Computed values

[r2SCAN] amorphous InZnO_x (In/Zn = 2/1), In atom (bonded to 5 O; to 4 O without the defect; 3.74 Å from the defect) at an O vacancy with one H 3.3 Å away (charge -1; as H on metal; the missing O was bonded to 3 In and 1 Zn; the metals nearest to the vacant site are In at 1.8 Å, In at 1.9 Å, In at 2.0 Å, In at 3.4 Å and In at 3.5 Å) (remark: such values missed their lab check, which had only other elements; a learned potential made the glass; metals trap two of the electrons, and in HSE06 such forms are almost never as stable as charge +1): ¹¹⁵In C_Q = 251 MHz, asymmetry parameter of the nuclear quadrupole interaction = 0.36
[r2SCAN] amorphous GaZnO_x (Ga/Zn = 1/1), Ga atom (neighbours O at 1.82, 1.83, 1.83 and 1.98 Å; nearest metal Ga at 3.00 Å; 4.38 Å from the defect) at an O vacancy with one H 3.2 Å away (charge 0; as H on metal; the missing O was bonded to 2 Ga and 1 Zn; the metals nearest to the vacant site are Ga at 1.6 Å, Zn at 1.7 Å, Zn at 2.6 Å, Ga at 3.1 Å and Ga at 3.2 Å) (remark: a learned potential made the glass; this form is never the stable one in HSE06): local s spin magnetization inside the PAW sphere = 0.001 electrons, atomic p spin population (PAW sphere) = 0.002 electrons, d-orbital spin population in the atom's PAW sphere = 0.001 electrons
[RPBE//rev-vdW-DF2] dissociation of adsorbed CH₃CH₂I into adsorbed C₂H₅ and I on CH₂CHCH₂-precovered Ru(0001) (2.9 CH₂CHCH₂ per nm²), cell cross-section 1.02 nm^2 (remark: not checked against measurements): surface reaction energy ΔE, each adsorbate in its own cell = -1.11 eV
[r2SCAN] zinc-blende InP in F-43m, Ru on In's site, charge +1, atom: P with 1 Ru at 2.27 Å and 3 In at 2.63 Å, 2.3 Å from the defect: ground-state partial charge on phosphorus from Bader analysis = -0.58 e, Δq_Bader(P) relative to the pristine bulk = 0.24 e
[LAK on r2SCAN geometries] a-In–Ga–Zn–O with cation ratio In:Ga:Zn = 4:2:3, Zn atom (bonded to 3 O; to 4 O without the defect; 1.83 Å from the defect) at an O vacancy (charge 0; the missing O was bonded to 2 In and 2 Zn; nearest metals Zn at 1.8 Å, In at 1.9 Å, Zn at 2.1 Å, In at 2.4 Å and Ga at 3.4 Å) (remark: such values missed their lab check; a learned potential made the glass): zinc-67 quadrupolar coupling C_Q = -14.2 MHz
[HSE06-D3(BJ)//r2SCAN+rVV10] H-terminated Si(001)-(2×1), reaction SiCl4(g) + H* → SiCl3* + HCl(g) (exchange with a surface group; the two bonds swap partners) at a surface Si atom, periodic surface cell, 2.36 nm² (remark: not checked against measurements): adsorption energy before reaction (negative if bound) = -0.45 eV, energy of the separated products relative to the separated reactants = 0.18 eV, reaction energy from separated reactants to adsorbed products, before desorption = -0.03 eV, desorption energy of the gaseous product = 0.21 eV
[transition-state theory with Eckart tunneling on r2SCAN-D4//ωB97X-D3(BJ)] gas-phase conversion of Si(OCH₃)₄ to SiBr(OCH₃)₃ via protonolysis by HBr with release of CH₃OH (remark: the same calculation in ωB97M-V missed its lab check on rates): decadic logarithm of the reaction rate constant in cm³ per molecule per second at 100 °C in the high-pressure limit = -23.9, decadic logarithm of the reaction rate constant in cm³ per molecule per second at 200 °C in the high-pressure limit = -21.7, decadic logarithm of the reaction rate constant in cm³ per molecule per second at 300 °C in the high-pressure limit = -20.3, decadic logarithm of the reaction rate constant in cm³ per molecule per second at 400 °C in the high-pressure limit = -19.2
[r2SCAN] Ir in Fm3̄m, #225, unsupported Ø 1.52 nm nanowire with [111] axial orientation, made, longitudinal transport at 300 K, 85 atoms per period (remark: not checked against measurements): ballistic-limit conductance (chemical potential shift Δμ = -0.2 eV) = 13.7 G₀, ballistic-limit conductance (chemical potential shift Δμ = -0.1 eV) = 12.8 G₀, ballistic-limit conductance (chemical potential shift Δμ = +0.1 eV) = 12.8 G₀, ballistic-limit conductance (chemical potential shift Δμ = +0.2 eV) = 14.6 G₀
[RPBE ΔSCF on r2SCAN+rVV10 geometries] bare W(110), C atom (bonded to 3 H and C; one of 4 alike) of intact adsorbed Si(OEt)4, coverage 0.88 per nm² (remark: not checked against measurements; partly dissociated, with a bond stretched by over 18%; at best metastable, as a reacted form is lower): core-level C 1s binding-energy shift (relative to C bonded to 3 H and C in gaseous Si(OEt)4, after adding the adsorbate-free surface's work function) = -0.57 eV
[HSE06 ΔSCF on r2SCAN+rVV10 geometries] (1̄11) face of monoclinic-phase HfO₂ hydroxylated to 2.3 terminal and 2.3 bridging OH nm⁻² with 2.3 coadsorbed H₂O nm⁻², surface Hf atom (bonded to 6 O, and to O of the adsorbate; 1.9 Å below the adsorbate-free surface's top heavy atom) beside intact adsorbed HCOOH, surface coverage 0.76 nm⁻² (remark: its lab check passed, but had no case like this; its calibration, in a metal, may not carry over; at best metastable, as a reacted form is lower; less sure for a transition metal in a compound): Hf 4f7/2 core-level binding energy (CLBE, from the surface's pre-adsorption vacuum level, aligned to one measured peak) = 21.17 eV
[RPBE on r2SCAN+rVV10 geometries] a shorted capacitor of polar (Pca21) Hf0.5Zr0.5O2 (001) between Si-ended CoSi2(001) electrodes, 10 cation planes thick, ordered alloy, fluorite-type CoSi2 strained to fit the film, abrupt single-domain model, polarization counted from cubic fluorite (remark: the same calculation in r2SCAN+rVV10 missed its lab check; the electrode is strained by up to 5.1%; includes any change in the interface's bonding): Φn(P away from electrode) − Φn(P toward electrode) = -0.02 eV
[r2SCAN] GaP in F4̄3m, #216, primary P recoil, 4-fold coordinated by Ga, 144 atoms in the cell, 0 K, knock-on direction ≈3° from [100] and 52° from an outward bond vector, Ga atom 4.2 Å ahead and 1.8 Å off that line, one run with recoil energy 13.1 eV (remark: not checked against measurements): max. PE over trajectory frames (perfect lattice taken as zero) = 11.00 eV
[rev-vdW-DF2//r2SCAN+rVV10] hydroxylated hexagonal La2O3(0001), with 10.0 OH per nm², reaction O-H* + AlMe3 → O-AlMe2* + CH4 (first ligand exchange), 1.20 nm² cell (remark: not checked against measurements; other bonds change too): energy of the separated products relative to the separated reactants = -3.03 eV, reaction energy from separated reactants to adsorbed products, before desorption = -3.20 eV, desorption energy of the gaseous product = 0.17 eV
[binary-encounter-Bethe (BEB) theory on Hartree-Fock orbitals with an ωB97M-V threshold] gaseous GaMe(NHMe), name: methyl(methylamido)gallium (remark: this method missed its lab check): maximum total ionisation cross section by electron impact = 11.4 Å²
[rev-vdW-DF2] Al substituting for Si at the coincidence interface of Pnma NiSi(010) with two sheets of graphene, one solute atom per 1.13 nm², matched at 4:21 surface cells, rotated by 12.6°, graphene strained by 2.4% and 1% (remark: not checked against measurements; an idealized interface, with no sites tried inside the graphene): segregation energy at the most stable site, relative to a substitutional site in bulk NiSi (negative = favorable segregation) = -0.32 eV
[r2SCAN] a-In–Ga–Zn–O with cation ratio In:Ga:Zn = 5:1:6, In atom (bonded to 6 O; 2.66 Å from the defect) at an O vacancy with one H 3.7 Å away (charge -1; as H on metal; the missing O was bonded to 2 In and 2 Zn; the metals nearest to the vacant site are Zn at 1.8 Å, In at 2.0 Å, Zn at 2.3 Å, In at 2.7 Å and In at 3.4 Å) (remark: not checked against measurements; a learned potential made the glass; it may ionize in a larger cell; metals trap two of the electrons, and in HSE06 such forms are almost never as stable as charge +1; without the cell's charged background, about 0.2 eV higher per unit of positive charge; with the core hole its sign may differ): initial-state In 1s core-level binding energy shift relative to the In average in the defect-free film = 0.03 eV, In 1s binding energy shift in the initial-state approximation, relative to the same atom without the defect = -0.01 eV